crystal & system & theory & remark & Si 2p3/2 XPS binding energy referred to the vacuum level of the surface before adsorption and calibrated to a single measured peak [eV] & ΔE$_B$(Si 2p3/2) relative to the substrate line [eV] \\
\hline
pristine p(2×2)-reconstructed Si(100) with buckled dimers & surface Si atom (bonded to 3 Si, and to O of the adsorbate; 0.4 Å below the adsorbate-free surface's top heavy atom) beside reacted CF3COOH (split into C2F3O2 (on Si) and H (on Si)), coverage 0.85 × 10¹⁴ cm⁻² & PBEsol ΔSCF on r²SCAN+rVV10 geometries & other products may be lower & 104.87 & 0.53 \\